## Ba2 O1 Se1 (space group P4/nmm, tetragonal)
r2SCAN+rVV10 results
conduction-band effective mass: 0.47 mₑ